r2SCAN+rVV10 run on Ge₂S₃Te (P3m1) (remark: without LO-TO splitting) finished: highest optical phonon frequency at Γ = 394 1/cm
HISS run on PdSnSb₂ (Cmmm) (remark: without LO-TO splitting) finished: highest optical phonon frequency at Γ = 191 1/cm